First-principles data

| Compound | Space group | System | experimental value | Functional | Remark | Calculated E_gap [eV] |
|---|---|---|---|---|---|---|
| Mg2YBiO6 | R3 | - | - | DFT-LDA | - | 1.87 |
| FeCo2Al4 | I4/mmm | - | - | PBEsol+SOC | - | 0.00 |
| MgTi2Sn | P4/mmm | on the lattice of MgSc2Sn | - | WC | - | 0.00 |
| ordered Mg0.8Zn0.2O | I4/mmm | +1.2% biaxial strain in the (001) plane | - | HSE06 hybrid DFT | - | 4.62 |
| Pb3Sn2S5 | Immm | - | - | HSE12s+SOC | doubtful: the gap is so narrow that the bands may be crossed or inverted | 0.02 |
| SrTaNO2 | I4cm | - | SrTaNO2 (I4/mcm): optical gap = 2.1 eV (powder, diffuse reflectance onset) | DFT (PBEsol) | - | 1.26 |
| YLaAl2Si2 | P-3m1 | on the lattice of CaLaAl2Si2 | - | HSE06 hybrid DFT | - | 0.00 |
| Si7C | P-4m2 | at 5 GPa | - | r2SCAN meta-GGA | - | 0.00 |
| CaB2C2 | I4/mcm | - | - | PBEsol0 | - | 1.61 |
| In2SbAlAs4 | R3m | - | - | TASK | - | 0.00 |
| NaBi2TaO6 | R3 | - | - | DFT-LDA | - | 3.13 |
| W2Si3C5 | R3m | - | - | HSE06 hybrid DFT | - | 0.00 |